Formula & Space group & System & Functional & Remark & Result \\
\hline
Li3PaS4 & P2/c & Lu on Pa's site & r2SCAN, against HSE06's band edges & - & E$_C$ − E$_D$ 2.15 eV; acceptor transition level relative to the valence band maximum 1.17 eV; defect-related photoluminescence (PL) peak energy 1.21 eV; classical capture barrier 0.57 eV \\
Bi$_3$InO$_6$ & R$\bar{3}$ & hydrogen interstitial (H$_\text{i}$) & r2SCAN, against HSE06's band edges & - & E$_C$ − E$_D$ 0.93 eV; distance of the deepest charge transition level from the closer band edge 0.93 eV; acceptor transition level relative to the valence band maximum 2.45 eV; defect formation energy of the +1 hydrogen interstitial at the valence band edge with respect to gaseous H$_2$ -1.17 eV \\
Ga7AlO12 & P-1 & interstitial Li & a hydrogen-like model (on r2SCAN's band mass) & a hydrogen-like estimate & E$_C$ − E$_D$ 0.04 eV; distance of the deepest charge transition level from the closer band edge 0.04 eV \\
chalcopyrite magnesium germanium diarsenide & - & thallium-for-magnesium substitution (Tl$_\text{Mg}$) & r2SCAN, against HSE06's band edges & - & E$_C$ − E$_D$ 0.11 eV; acceptor transition level relative to the valence band maximum 1.47 eV; distance of the deepest charge transition level from the closer band edge 0.11 eV \\
pre-perovskite lead(II) titanate & - & lutetium-for-titanium substitution (Lu$_\text{Ti}$) & r2SCAN, against HSE06's band edges & - & E$_C$ − E$_D$ 2.62 eV; acceptor transition level relative to the valence band maximum 0.91 eV; distance of the deepest charge transition level from the closer band edge 0.91 eV \\
La$_3$Al$_5$O$_{12}$ garnet & - & carbon interstitial (C$_\text{i}$) & r2SCAN, against HSE06's band edges & - & E$_C$ − E$_D$ 1.29 eV; distance of the deepest charge transition level from the closer band edge 2.48 eV \\
X2-Lu2SiO5 & C2/c & Si on Lu's site & r2SCAN, against HSE06's band edges & - & E$_C$ − E$_D$ 2.03 eV; acceptor transition level relative to the valence band maximum 4.43 eV; distance of the deepest charge transition level from the closer band edge 2.03 eV \\
zinc-blende InP & F-43m & interstitial N & r2SCAN, against HSE06's band edges & - & E$_C$ − E$_D$ 0.68 eV; acceptor transition level relative to the valence band maximum 1.34 eV; distance of the deepest charge transition level from the closer band edge 0.67 eV \\
Ag$_3$NSeO$_3$ & R3c & hydrogen interstitial (H$_\text{i}$) & a hydrogen-like model (on r2SCAN's band mass) & a hydrogen-like estimate & E$_C$ − E$_D$ 0.08 eV; distance of the deepest charge transition level from the closer band edge 0.08 eV \\
Sr$_2$ZnS$_3$ & Pnma & antimony-for-sulfur substitution (Sb$_\text{S}$) & r2SCAN, against HSE06's band edges & - & E$_C$ − E$_D$ 2.35 eV; acceptor transition level relative to the valence band maximum 1.78 eV; distance of the deepest charge transition level from the closer band edge 1.59 eV \\
Cu$_2$CdSiSe$_4$ & Pmn2$_1$ & fluorine interstitial (F$_\text{i}$) & r2SCAN, against HSE06's band edges & - & E$_C$ − E$_D$ 1.47 eV; acceptor transition level relative to the valence band maximum 0.10 eV; distance of the deepest charge transition level from the closer band edge 0.10 eV \\
B3 zinc monoxide & - & phosphorus-for-oxygen substitution (P$_\text{O}$) & r2SCAN, against HSE06's band edges & - & E$_C$ − E$_D$ 1.16 eV; acceptor transition level relative to the valence band maximum 1.99 eV; distance of the deepest charge transition level from the closer band edge 1.16 eV \\
wurtzite indium monoantimonide & P6$_3$mc & gallium interstitial (Ga$_\text{i}$) & a hydrogen-like model (on r2SCAN+rVV10's band mass) & a hydrogen-like estimate & E$_C$ − E$_D$ 0.00 eV; distance of the deepest charge transition level from the closer band edge 0.00 eV \\
BaSr3Ti4O12 & I4mm & interstitial F & r2SCAN, against HSE06's band edges & - & E$_C$ − E$_D$ 1.26 eV; acceptor transition level relative to the valence band maximum 2.08 eV; distance of the deepest charge transition level from the closer band edge 1.26 eV \\
tungstia & P2$_1$/c & lithium interstitial (Li$_\text{i}$) & a hydrogen-like model (on r2SCAN's band mass) & a hydrogen-like estimate & E$_C$ − E$_D$ 0.02 eV; distance of the deepest charge transition level from the closer band edge 0.02 eV \\
orthorhombic LaGaO3 & Pnma & interstitial C & r2SCAN, against HSE06's band edges & - & E$_C$ − E$_D$ 2.15 eV; acceptor transition level relative to the valence band maximum 3.26 eV; distance of the deepest charge transition level from the closer band edge 2.65 eV \\